Simulation summary

According to PBE0-D3(BJ)//ωB97X-D3(BJ), gaseous MoHCl4⁻ (triplet, anion of: tetrachlorohydridomolybdenum) (remark: the singlet is spin-contaminated, so the true gap is probably about twice this) has an electronic energy of the singlet state with respect to the triplet state of 0.36 eV.
According to DFT-PBEsol, a 3-atom Pt cluster on Ru(0001), with a quarter layer of O in hcp hollows (2×2) (unreacted with the surface) (remark: the same calculation in r2SCAN+rVV10 missed its lab check) has an energy of the heaped or upright form less the flat-lying form of 1.39 eV.
According to r²SCAN+rVV10, the band of the Si-Cl stretch of Cl bonded to Si (mixed with the antisymmetric Si-C stretch of C bonded to four Si; skeletal bend at C bonded to four Si; the higher in wavenumber of 2 such; one mode per cell) at the reacting site after the step SiH2Cl2(g) → SiH2Cl* + Cl* (at the two atoms of one dimer (bare Si and bare C)) on Si(001)-2×1 with all other surface sites capped by H (lateral cell size 2.4 nm²) (remark: the product may have lower forms) has an average length of the stretching bonds of 2.054 Å, a Cartesian harmonic force constant k coupling the two atoms along their bond of 14.6 eV/Å² and a relative contribution of the named vibration to the band of 30 %.
At the DFT-HSE06 level, O vacancy in amorphous In–Ga–O with a cation ratio In:Ga of 1:1 (Δμ = 0 relative to ½O2, EF = CBM, sample 8 with 180 atoms) (remark: a learned potential made the glass; not checked against measurements; corrected for the glass's own relaxation) shows a defect formation energy at the lowest-energy site, q = +2 of 1.92 eV.
At the PBEsol + harmonic transition-state theory on rescaled r²SCAN geometries and vibrations level, migration of the fluorine interstitial in OsAl (space group No. 221) (at 1 bar F2, assuming a dilute solution and no compound formation) (remark: not checked against measurements) shows a base-10 logarithm of the permeability in atoms per meter per second at 100 °C of -6.3, a base-10 logarithm of the permeability in atoms per meter per second at 400 °C of 4.7 and a base-10 logarithm of the permeability in atoms per meter per second at 800 °C of 9.8.
According to rev-vdW-DF2, substitutional Sn–Se vacancy complex, with Sn at the W site, in freestanding monolayer 2H-WSe2 (remark: not checked against measurements) has a formation energy when neutral (from α-Sn, bcc W and solid Se) of 5.58 eV.
At the DFT-r2SCAN level, Pbca Hf0.5Zr0.5O2 doped with W on 6.25% of cation sites, charge-compensated by vacancies on 3.12% of cation sites (fully relaxed Zr15Hf14W2O64 supercell, one special quasi-random structure) (remark: not checked against measurements) shows a calculated Eg (counting any defect levels) of 2.67 eV.
According to LAK on r²SCAN geometries, an In atom (neighbours O at 2.12, 2.13, 2.15, 2.16 and 2.20 Å; nearest metal Zn at 3.05 Å; 2.19 Å from the defect) at an O vacancy (charge +2; the missing O was bonded to 1 In, 1 Ga and 2 Zn; nearest metals In at 2.2 Å, Zn at 2.6 Å, Zn at 2.8 Å, Ga at 2.9 Å and Zn at 3.0 Å) in amorphous 5:1:6 indium-gallium-zinc oxide (remark: such values missed their lab check, which had only other elements; a learned potential made the glass; the structure isn't a minimum in HSE06) has a QCC C_Q for In-115 of 238 MHz and an EFG asymmetry parameter η of 0.29.